{"formula": "Ga-Zn-O in the amorphous phase (Ga:Zn at. ratio 1:1)", "case": "H atom (of a hydroxyl; nearest O at 0.999 and 1.65 Å; its O has Ga at 1.89 Å (which has 4 O), Ga at 2.15 Å (5 O)) at interstitial H (charge +1; as a hydroxyl; nearest metals Ga at 2.4 Å, Zn at 2.6 Å, Zn at 2.6 Å, Ga at 2.6 Å and Zn at 2.7 Å)", "xc": "LAK on r2SCAN geometries", "remark": "such values missed their lab check, which had only other elements; a learned potential made the glass", "quadrupole coupling C_Q of ²H [MHz]": 0.192, "field-gradient asymmetry η": 0.13}
{"formula": "short-circuited ZrN(111)/wz-Ga0.67Sc0.33N(0001)/ZrN(111) heterostructure with each electrode terminated by its N plane", "case": "single-domain film of 8 cation layers, zigzag-chain ordering of the minority cation, abrupt interfaces, rocksalt ZrN coherently strained to the film", "xc": "PBEsol on r2SCAN+rVV10 geometries", "remark": "the same calculation in r2SCAN+rVV10 missed its lab check; an electrode reconstructed; includes any change in the interface's bonding", "change in the electron barrier on polarization switching (pointing away from the electrode minus toward it) [eV]": 1.41}
{"formula": "luzonite-type Ga0.75Al0.25As", "case": "substitutional Ba impurity at the Al site, ordered alloy", "xc": "HSE", "remark": "not checked against measurements", "transition level above valence band (+1/0) [eV]": 0.29, "transition level below conduction band (+1/0) [eV]": 1.38, "transition level above valence band (0/-1) [eV]": 0.67, "transition level below conduction band (0/-1) [eV]": 1.00}
{"formula": "fluorinated monoclinic HfO2(001), with 7.6 bridging F per nm², after replacing 2.8 O per nm² by 2 F each", "case": "reaction O(surface) + 2 HF(g) → 2 F(surface) + H2O(g), 1.05 nm² cell", "xc": "r2SCAN+rVV10", "remark": "not checked against measurements; a rebuilt layer, which a real surface needn't reach; the starting surface has a lower form", "mean reaction energy (from zero up to this coverage) [eV]": -1.90, "mean reaction energy (from 1.9 per nm² up to this coverage) [eV]": -1.74}